| Crystal | Symmetry | Case | Theory | Remark | Isotropic ⁶⁹Ga hyperfine coupling a [MHz] | Axial ⁶⁹Ga hyperfine coupling b (A∥ = a + 2b) [MHz] |
|---|---|---|---|---|---|---|
| wurtzite gallium mononitride | - | Ga antisite on the N site (Ga_N), charge +3, spin 1/2, about Cs symmetry, nucleus: Ga with 3 N at 1.85 to 1.99 Å and 1 Ga at 2.39 Å, 2.39 Å from the atom with the most spin, mean of 2 alike | DD-PBE0 on HSE06 geometries | this charge is never the stable one; the isotropic part lacks core polarization | 50.6 | 17.4 |
| β-Ga2O3 | C2/m | Zn on Ga's site, charge 0, spin 1/2, on the Ga site with 4 O at a mean 1.84 Å, about Cs symmetry, nucleus: Ga with 4 O at 1.83 to 1.87 Å, 4.43 Å from the atom with the most spin, mean of 2 alike | r²SCAN on HSE06 geometries | the isotropic part lacks core polarization; in a test radical the isotropic part was over 25% off the all-electron value | -5.93 | 0.73 |